Computed values

* MnKBr3 [Pnma]: r2SCAN+U+rVV10 energy above the convex hull 0.0 meV per atom, volumetric mass density 3.95 g/cm^3 [measured: density 3.87 g/cm³ (NH4CdCl3 type, powder, X-ray)]
* Ta2Te [P4/nmm]: PBEsol + SOC superconducting gap parameter Δ 0.38 meV, relative spread of the superconducting gap 31 %, London penetration depth λL 100 nm, SC coherence length (ξ) 86 nm, γ (with electron-phonon mass enhancement) 9.1 mJ/(K² mol of formula units), spin-summed Fermi-level DOS 0.79 per eV per atom
* AlBa2H7 [C2/c], at 300 K: r²SCAN 50% quantile of the κL-weighted phonon frequency distribution for a 100 nm grain size 49 1/cm, 90% quantile of the κL-weighted phonon frequency distribution for a 100 nm grain size 95 1/cm
* L21 InZrCu2: r²SCAN average on-site harmonic force constant for copper 70 N/m, average on-site harmonic force constant for zirconium 152 N/m, average on-site harmonic force constant for indium 126 N/m
* NbCu3Te2Se2 [Cmm2]: r2SCAN+rVV10 volume 23.9 Å³ per atom
* chalcopyrite MgSiN2: r²SCAN vib. free energy (50 K) 99 meV per atom, vib. free energy (100 K) 98 meV per atom, vib. free energy (200 K) 95 meV per atom, vib. free energy (298 K) 86 meV per atom, vib. free energy (600 K) 31 meV per atom, vib. free energy (1000 K) -94 meV per atom
* SrGeTeO6 [P312], at 300 K: r²SCAN cubic anharmonicity of the forces at classical thermal amplitudes as a percentage of the harmonic term 12, four-phonon percentage of the total scattering rate of heat-carrying phonons 5, off-diagonal contribution to lattice thermal conductivity in percent 2
* Ta2BaO6 [P-31m]: r²SCAN electronic dielectric constant 3.70, lattice contribution to the static dielectric constant 11.7, refractive index n 1.92, birefringence magnitude 0.240, sub-bandgap reflectance 0.100, electronic contribution to the polarizability 15.9 Å³ per formula unit